Compound  Symmetry  Method  Result
trigonal Cu3Ga2Sb3  P3, No. 143  r²SCAN+rVV10  density 6.62 g/cm³; ΔE vs. competing phases 23 meV atom⁻¹; cohesive energy Ec 3.44 eV atom⁻¹; total DOS at the Fermi energy 0.18 per eV per atom
orthorhombic DyV8O12  Imm2, No. 44  r²SCAN+U  E_f -2.57 eV atom⁻¹
orthorhombic GaTaO2  Cmcm, No. 63  r2SCAN  average volume per atom 16.8 Å³/atom
orthorhombic ScGaSiO5  Pnnm, No. 58  r2SCAN  net magnetization 0.00 μ_B/atom